DFT results

formula; case; theory; remark; result
amorphous In-Ga-Zn oxide (In:Ga:Zn = 4:2:3); "O atom (bonded to 2 In and 1 Ga; 2.74 Å from the defect) at an O vacancy with one H 3.4 Å away (charge -1; as H on metal; the missing O was bonded to 1 In, 1 Ga and 2 Zn; the metals nearest to the vacant site are In at 1.4 Å, In at 2.1 Å, In at 2.1 Å, Zn at 3.0 Å and Ga at 3.4 Å)"; LAK on r²SCAN geometries; "such values missed their lab check; a learned potential made the glass; metals trap two of the electrons, and in HSE06 such forms are almost never as stable as charge +1"; quadrupole coupling C_Q of ¹⁷O 4.54 MHz
amorphous Ga-Zn oxide (Ga:Zn = 5:1); "O atom (bonded to 2 Ga and 1 Zn; 2.30 Å from the defect) at interstitial H (charge -1; as H on metal; nearest metals Ga at 1.5 Å, Zn at 2.1 Å, Ga at 2.5 Å, Ga at 2.8 Å and Ga at 2.9 Å)"; r²SCAN; "such values missed their lab check; a learned potential made the glass; usually not the lowest form at this charge"; "quadrupole coupling C_Q of ¹⁷O 5.17 MHz; field-gradient asymmetry η 0.80"